DFT results

| Formula | Case | Method | Remark | Result |
|---|---|---|---|---|
| N dangling bond back-bonded to two Si with H added, near the interface of Si3N4 with the polar faces of GaN | GaN(0001)/a-Si3N4, Ga face, interface 1, distance 5.3 Å into a-Si3N4 | HSE | one site in one model; a lower structure may be missing; not checked against measurements | passivation reaction energy (negative if exothermic) exchanging atoms with H2 molecules (Fermi level at mid-gap of GaN) -1.98 eV |
| substitutional titanium (Ti_Al) with additional hydrogen near the a-Al2O3/a-InGaZnO4 heterointerface | z = 1.3 Å into amorphous Al2O3, with z = 0 at interface 1 | HISS | one site in one model; the passivant doesn't stay bonded at the defect; its depth differs with its charge; not checked against measurements | passivation reaction energy (negative if exothermic) exchanging atoms with H2 molecules (Fermi level at mid-gap of amorphous InGaZnO4) -1.86 eV |
| C on O's site with added H near the interface of amorphous Al2O3 on amorphous InGaZn4O7 | 1.9 Å into the amorphous InGaZn4O7 from interface 1 | r²SCAN | one site in one model; includes a wider rearrangement of the stack; an unsure charge correction; the passivant doesn't stay bonded at the defect; not checked against measurements | passivation reaction energy (negative if exothermic) exchanging atoms with H2 molecules (Fermi level at mid-gap of amorphous InGaZn4O7) -0.67 eV |
| O vacancy with 2 added H atoms near the amorphous Al2O3/amorphous SiO2 interface | z = 2.6 Å into amorphous Al2O3, with z = 0 at interface 1 | HISS | one site in one model; a nearby site is lower; a lower state of another sort isn't counted; a lower structure may be missing; the passivant doesn't stay bonded at the defect; includes a wider rearrangement of the stack; not checked against measurements | passivation reaction energy (negative if exothermic) exchanging atoms with H2 molecules (Fermi level at mid-gap of amorphous Al2O3) -1.10 eV |